Simulation summary

With r2SCAN+rVV10, we obtain for the reaction Ga(CH3)3(g) → Ga(CH3)2* + CH3* (dissociative adsorption; Ga(CH3)2 goes to the As atom and CH3 to the In atom) at two bonded surface atoms (bare In and bare As) on clean (110)-oriented GaAs surface (cell cross-section 1.35 nm² parallel to the surface) a d(Ga-As) of the new bond, product of 2.42 Å and a d(C-In) of the new bond, product of 2.17 Å.
With DD-r2SCAN, we obtain for a nearest-neighbor Ga<sub>As</sub>–Mg<sub>Ga</sub> pair in ZB GaAs (global-minimum configuration found for each charge state) a lowest eigenvalue of the elastic dipole tensor in charge state 0 (positive for lattice expansion) of 0.0 eV, an intermediate eigenvalue of the elastic dipole tensor in charge state 0 (positive for lattice expansion) of 6.2 eV and a largest eigenvalue of the defect force-dipole tensor at charge 0 (positive when the defect expands the lattice) of 11.3 eV.
With HSE06 on r2SCAN+rVV10 geometries, we obtain for an isolated slab with 6 metal-atom layers built from bulk P42/nmc HfO<sub>2</sub> in the (001) orientation (2 adsorbed NH<sub>3</sub> per face per 25 Å² surface unit cell, indices based on a 3.6 × 3.6 × 5.2 Å unit cell) (remark: not checked against measurements; the bare film is only metastable; it may have no barrier to the lower form; only metastable) an integral adsorption energy per NH<sub>3</sub>, starting from the uncovered film (negative for exothermic uptake) of -0.535 eV.
Calculations on a Ru<sub>Si</sub> center in ZrSiO<sub>4</sub> (I4<sub>1</sub>/amd, #141) with DD-RSH-CAM yield a minimum Ru–O interatomic distance in charge state -3 of 1.98 Å, an off-center displacement of Ru (charge state -3) of 0.96 Å, a minimum Ru–O interatomic distance in charge state -4 of 1.97 Å and an off-center displacement of Ru (charge state -4) of 0.98 Å.
Calculations on Nb migration by the vacancy mechanism in ZrC (Fm-3m) (on Zr's site, paired with a vacancy of Zr) with RPBE on r2SCAN geometries (remark: the same calculation in r2SCAN missed its lab check; a lower path may be missing; may be too low, as another hop didn't converge) yield an activation energy of diffusion at a fixed vacancy concentration of 4.70 eV.
Calculations on a Ga atom (bonded to 5 O; 3.58 Å from the defect) at an O vacancy holding one H (charge +1; as H on metal; the missing O was bonded to 4 Ga; nearest metals Ga at 1.9 Å, Ga at 2.2 Å, Ga at 2.3 Å, Ga at 2.5 Å and Ga at 3.3 Å) in amorphous In-Ga oxide (In:Ga = 1:5) with LAK on r2SCAN geometries (remark: such values missed their lab check; a learned potential made the glass) yield a gallium-71 quadrupolar coupling C_Q of -24.5 MHz.
With TASK on r2SCAN geometries, we obtain for InP (F-43m) with Hg on 1.56% of the In sites (3.1×10²⁰ cm⁻³) (periodic array of neutral dopants, at the undoped r2SCAN+rVV10 lattice, no spin-orbit coupling) (remark: not checked against measurements) a Fermi level position below the valence band maximum of 0.109 eV and an E<sub>CBM</sub> − E<sub>F</sub> of 1.852 eV.
Calculations on the reaction Mo(Cp)* → Mo* + (Cp)* on Mo/Si-terminated tetragonal MoSi2(110) with harmonic transition-state theory on optB88-vdW//rev-vdW-DF2 (remark: the same calculation in rev-vdW-DF2 missed its lab check on barriers; DFT didn't follow the whole path) yield a decadic logarithm of the forward rate coefficient in s⁻¹ at 200 °C of -10.6, a decadic logarithm of the forward rate coefficient in s⁻¹ at 300 °C of -6.7, a decadic logarithm of the forward rate coefficient in s⁻¹ at 400 °C of -4.0 and a log₁₀(k_−1/s⁻¹), reverse step, per site with θ = 1 for each reacting adsorbate, T = 300 °C of 10.2.
Calculations on a nearest-neighbor C<sub>O</sub>–Y<sub>Zr</sub> pair in monoclinic ZrO<sub>2</sub> (P2<sub>1</sub>/c, #14) (charge 0, spin 1/2, on the O site with 3 Zr at a mean 2.09 Å, about C1 symmetry, nucleus: Zr with 6 O at 2.09 to 2.31 Å and 1 C at 2.25 Å, 2.25 Å from the atom with the most spin) with r2SCAN on HSE06 geometries (remark: the isotropic part lacks core polarization; in a test radical the isotropic part was over 25% off the all-electron value) yield a b(⁹¹Zr) (axial hf coupling, A∥ = a + 2b) of -1.25 MHz.
With rev-vdW-DF2//r2SCAN+rVV10, we obtain for the reaction Sb(CH3)3(g) → Sb(CH3)2* + CH3* (dissociative adsorption) at the two atoms of one dimer (bare Ge and bare Ge) on otherwise H-covered Ge(001)-2×1 (2.56 nm² cell) (remark: not checked against measurements; one fragment hasn't reached its own site; other bonds change too) a reaction energy relative to the separated reactants of -1.62 eV.
Calculations on CHCHCHCHCHCH(ads) → 2 CHCHCH(ads) on Ir(100) with rev-vdW-DF2 (remark: not checked against measurements) yield a reaction energy with each species adsorbed separately of -0.35 eV.
With LAK on r2SCAN geometries, we obtain for an O atom (bonded to 3 Ga; 2.71 Å from the defect) at interstitial H (charge -1; as H on metal; nearest metals Ga at 1.7 Å, Ga at 1.8 Å, Ga at 2.7 Å, Ga at 2.9 Å and Zn at 3.2 Å) in a-InGaZnO (In:Ga:Zn = 1:4:1) (remark: such values missed their lab check; a learned potential made the glass; usually not the lowest form at this charge) a ¹⁷O quadrupolar coupling constant C_Q of 5.44 MHz.